1. O4 Ru3 [#227]: GGA-PBE (remark: doubtful) magnetization M 0.04 μ_B/atom